DFT results

We ran r2SCAN0 on C2HfSi in R3m, #160 and found that its calculated minimum direct band gap is 2.984 eV.